First-principles data

| formula | case | functional | remark | closest bonding distance of adsorbate C to surface Ta [Å] |
|---|---|---|---|---|
| HfCp2Me2 adsorbed on bare θ-TaN(0001), ending in Ta | non-dissociative adsorption, θ = 1.12 nm⁻² | rev-vdW-DF2 | partly dissociated, with a bond stretched by over 18%; the surface is metastable, as it has a lower form; at best metastable, as a reacted form is lower in r2SCAN+rVV10 | 2.15 |